formula & symmetry & system & functional & DOS near E$_F$ (about ±0.4 eV) [states/eV per atom] \\
\hline
TaRuRh$_2$ & P4/mmm & neutral H interstitial, 32-atom cell & TM & 0.703 \\
HfRh6SiP3 & P-6 & neutral P vacancy, 33-atom cell & r2SCAN & 0.471 \\